First-principles data

intermetallic Ti3Pd [Pm-3n, #223], substitutional Pt on the Pd site (Pt(Pd)), 1 of 8 replaced by r2SCAN meta-GGA -> substitution energy E_sub -1.4 eV
LiNbO3-type lithium tantalate, substitutional Fe on the Li site (Fe(Li)), 1 of 8 replaced by LAK (remark: doubtful: it includes the strain energy of another functional's geometry) -> substitution energy E_sub 4.1 eV
tantalum niobium vanadium nitride Ta2NbVN4 [P-6m2, #187], substitutional Fe on the vanadium site (Fe(V)), 1 of 4 replaced by r2SCAN meta-GGA -> substitution energy E_sub 2.9 eV
akimotoite (MgSiO3) [R-3], Cu substituting for Si, 1 in 8 by HSE06 hybrid DFT (remark: doubtful: it includes the strain energy of another functional's geometry) -> substitution energy E_sub 9.5 eV
hafnium vanadium gallium nitride HfV3Ga2N2 [P3m1, #156], substitutional P on the N site (P(N)) (next to 3 Hf and 3 V), 1 of 8 replaced by MS0 -> substitution energy E_sub 2.6 eV
magnesium zinc oxide Mg2Zn5O7 [C2/m, #12], substitutional Ag on the Zn site (Ag(Zn)) (site 1 of 3), 1 of 15 replaced by r2SCAN+D3(BJ) -> substitution energy E_sub 3.8 eV
Bi3SbSe3Te3 [Cm], Pb substituting for Bi (site 2 of 3), 1 in 9 by r2SCAN+rVV10 -> substitution energy E_sub 0.0 eV
calcium platinum gallium phosphide Ca2Pt7GaP3 [F222, #22], substitutional Se on the P site (Se(P)) (4-fold site), 1 of 12 replaced by HSE06 hybrid DFT -> substitution energy E_sub 0.5 eV
iron cobalt aluminum carbide FeCo2AlC [P2/m, #10], substitutional Mn on the Fe site (Mn(Fe)), 1 of 6 replaced by HSE06 hybrid DFT (remark: doubtful) -> substitution energy E_sub -0.1 eV
cadmium mercury telluride CdHg3Te4 [Amm2, #38], substitutional Au on the Hg site (Au(Hg)) (site 1 of 2), 1 of 12 replaced by r2SCAN+D3(BJ)-ATM+SOC (remark: doubtful: it includes the strain energy of another functional's geometry) -> substitution energy E_sub 0.8 eV
Nb2CuCS2 [P3m1, #156], substitutional Sn on the Nb site (Sn(Nb)) (3-fold site), 1 of 8 replaced by r2SCAN meta-GGA -> substitution energy E_sub 5.0 eV
α-nickel molybdate, substitutional Fe on the Ni site (Fe(Ni)) (site 2 of 2), 1 of 4 replaced by r2SCAN meta-GGA -> substitution energy E_sub -0.4 eV
Hg3As2Cl2 [P-1], Br substituting for Cl, 1 in 10 by SevenNet-l3i5+D3(BJ) (machine-learned potential) -> substitution energy E_sub 0.1 eV
intermetallic SrAg6Sn2 [P4/mmm, #123], substitutional Cu on the Ag site (Cu(Ag)) (14-fold site), 1 of 24 replaced by HSE06 hybrid DFT (remark: doubtful: it includes the strain energy of another functional's geometry) -> substitution energy E_sub 0.2 eV
Ca4IrO6 [R-3c], S substituting for O, 1 in 24 by r2SCAN meta-GGA -> substitution energy E_sub 2.6 eV
ilmenite-type ZnTiO3 [R-3], Si substituting for Zn, 1 in 8 by r2SCAN meta-GGA (remark: doubtful: it includes the strain energy of another functional's geometry) -> substitution energy E_sub 0.4 eV
intermetallic TiIrCo4 [F-43m, #216], substitutional Fe on the Co site (Fe(Co)), 1 of 16 replaced by AM05 (remark: doubtful: it includes the strain energy of another functional's geometry) -> substitution energy E_sub -0.1 eV
intermetallic Ba3Pd2Zn4 [C2/m, #12], substitutional Li on the Zn site (Li(Zn)) (next to 1 Pd and 2 Zn), 1 of 12 replaced by DFT (PBEsol) -> substitution energy E_sub 0.3 eV
MoGa3 [P42/mnm], Zn substituting for Ga (3-fold site), 1 in 24 by DFT (PBEsol) -> substitution energy E_sub 0.8 eV
barium bismuth iodide Ba2BiI [R-3m, #166], substitutional Ca on the Ba site (Ca(Ba)), 1 of 14 replaced by PET-OMAD-S+D3(BJ) (machine-learned potential) -> substitution energy E_sub 0.3 eV
AlBAs2 [P-4m2, #115], substitutional P on the As site (P(As)) (next to 2 Al and 2 B), 1 of 16 replaced by vdW-DF3-opt2 (remark: doubtful: it includes the strain energy of another functional's geometry) -> substitution energy E_sub -0.4 eV
intermetallic Hf3Co2Cu3 [P31m, #157], substitutional Ir on the Co site (Ir(Co)), 1 of 6 replaced by HSE06 hybrid DFT -> substitution energy E_sub -1.5 eV
intermetallic Sc4Rh2PdZn [R-3m, #166], substitutional Zr on the Sc site (Zr(Sc)) (next to 1 Pd, 4 Rh and 3 Zn), 1 of 16 replaced by r2SCAN+SOC (remark: doubtful: it includes the strain energy of another functional's geometry) -> substitution energy E_sub 0.4 eV
AuTeH [P-1, #2], substitutional I on the Te site (I(Te)), 1 of 12 replaced by optPBE-vdW (remark: doubtful: it includes the strain energy of another functional's geometry) -> substitution energy E_sub 0.1 eV
tantalum ruthenium boride TaRuB [Pmma, #51], substitutional Hf on the Ta site (Hf(Ta)) (11-fold site), 1 of 12 replaced by HSE06 hybrid DFT (remark: doubtful: the cell isn't fully relaxed) -> substitution energy E_sub -1.0 eV
intermetallic Sc2Ir [Fd-3m, #227], substitutional Co on the Ir site (Co(Ir)), 1 of 8 replaced by AM05 (remark: doubtful: it includes the strain energy of another functional's geometry) -> substitution energy E_sub 1.4 eV
UB2C [R-3m, #166], substitutional N on the C site (N(C)), 1 of 6 replaced by r2SCAN meta-GGA (remark: doubtful: it includes the strain energy of another functional's geometry) -> substitution energy E_sub -1.2 eV
ScHCl [R-3m, #166], substitutional Bi on the Sc site (Bi(Sc)), 1 of 8 replaced by r2SCAN meta-GGA (remark: doubtful: it includes the strain energy of another functional's geometry) -> substitution energy E_sub 4.6 eV
BaLaTe2 [P4/mmm], S substituting for Te (next to 4 Ba and 2 La), 1 in 16 by MS-PBEl (remark: doubtful: it includes the strain energy of another functional's geometry) -> substitution energy E_sub -0.6 eV
BaSr3O4 [Cmmm], Pb substituting for Ba, 1 in 4 by r2SCAN+SOC -> substitution energy E_sub 3.3 eV
intermetallic HfAuIn [Cmcm, #63], substitutional Zn on the Au site (Zn(Au)), 1 of 10 replaced by DFT (PBEsol) -> substitution energy E_sub 1.0 eV
Pd2GeO6, substitutional N on the O site (N(O)) (next to 2 Ge and 1 Pd) in a sheet, 1 of 30 replaced by HSE06 hybrid DFT -> substitution energy E_sub 4.0 eV